Simulation summary

formula; system; functional; remark; aluminum 2p3/2 core-electron binding energy shift (ΔCEBE) from the same level in the substrate [eV]
Al2O3 (amorphous, 7.2 surface F per nm²); Al atom (bonded to 2 C and Cl, and to F of the surface) of intact adsorbed AlMe2Cl, adsorbed at an areal density of 0.90/nm²; HSE06 ΔSCF on r2SCAN+rVV10 geometries; "its lab check passed, but had no case like this; one small patch, and a learned potential made the glass; the surface is metastable, as it has a lower form; a bond of the surface opens"; -1.13